DFT results

When a neutral Ti vacancy in a sheet of TiS3 (32-atom cell) is calculated with r2SCAN, the height between the outermost atoms is 6.037 Å, the mean outward shift of the defect site's first shell of neighbours is 0.331 Å and the largest shift of a host atom is 0.724 Å.
When a neutral vacant N site in NbW₂CN₂ in P6̄m2 (24 atoms per supercell, pure elements as reference) is calculated with r2SCAN (remark: doubtful: it includes the strain energy of another functional's geometry), the defect formation energy is 3.25 eV.
When the (010) surface of InGaAlAs₃ in Imm2 (d_slab = 10.4 Å) is calculated with HSE06@PBE, the electron affinity is 3.90 eV.
When the (010) surface of AlIn₅As₆ in Cm (d_slab = 12.8 Å) is calculated with PET-OMAD-S (machine-learned potential), the surface energy is 0.52 J/m².
We ran r2SCAN on the (11-20) surface of AlB2-type ZrB2 in P6/mmm (7.9 Å film) and found that its surface energy is 3.53 J/m².
When a sheet of 1T-VTe₂ (1-layer slab) is calculated with LDA, the density of states within about 0.2 eV of the Fermi level is 0.682 states/eV per atom, the spin polarisation near the Fermi level is -20.75 % and the largest spin moment on one atom is 0.762 μB.
We ran PET-OMAD-S (machine-learned potential) on a neutral Sc vacancy in BaSc4Si3 in P4/mmm (32-atom cell, from the pure elements) and found that its defect formation energy is 1.98 eV.
We ran r2SCAN on a neutral Se-on-Pb antisite (site 2 of 2) in Pb3SSe2 in Immm (30-atom cell, from the pure elements) (remark: doubtful: it includes the strain energy of another functional's geometry) and found that its defect formation energy is 2.58 eV.
When a neutral In antisite on the Sc site (site 2 of 3) in Sc₅InN₆ in P2/m (24 atoms per supercell, pure elements as reference) is calculated with PBEsol, the defect formation energy is 4.68 eV.
When a neutral vacant W site in TaWSe₄ in P6̄m2 (24 atoms per supercell, pure elements as reference) is calculated with optB88-vdW (remark: doubtful: it includes the strain energy of another functional's geometry), the defect formation energy is 4.01 eV.
We ran PBEsol on the (100) surface of Li2Au5 in C2/m (4.7 Å film) and found that its mean distance to the nearest neighbour is 2.760 Å, its distance between the film's outermost nuclei is 3.958 Å and its shortest distance between two atoms is 2.750 Å.
Experiment gives LiNbO3 (R3c) a band gap of 4.0 eV (trigonal). When ferroelectric LiNbO3 in R3c is calculated with HSE06@PBE, the calculated band gap is 5.46 eV.
We ran PBEsol on Bi₂P₂Te₃ in C2/m and found that its volume is 26.9 Å³ per atom.
When ordered Zn₀.₅Cd₀.₅SnO₃ in R3 is calculated with MACE-MPA-0 (machine-learned potential), the volume is 12.7 Å³ per atom.
We ran rev-vdW-DF2 on Bi incorporated on the Mo sublattice in ordered W₀.₅Mo₀.₅S₀.₅Te₁.₅ in P3m1 (1 out of 4) and found that its lattice constant a is 3.463 Å, its lattice constant c is 14.19 Å, its mean distance from the doped site to its 6 nearest neighbours is 3.029 Å and its change in volume per atom is 5.499 %.
When the (100) surface of alpha-ZrSi in Pnma (10.5 Å film) is calculated with PBE, the mean distance to the nearest neighbour is 2.581 Å, the distance between the film's outermost nuclei is 8.908 Å and the shortest distance between two atoms is 2.446 Å.